formula; space group; method; calculated band gap in the presence of spin-orbit coupling [eV]
Ta5Mo4Au; P4/mmm, no. 123; r²SCAN; 0.00
Ba3Au2Zn2As4; P-3m1; HSE06; 0.00
Pd8ZnSb2; C2/m, no. 12; r²SCAN; 0.00
SrAu4ZnIn; I-4m2; r²SCAN; 0.00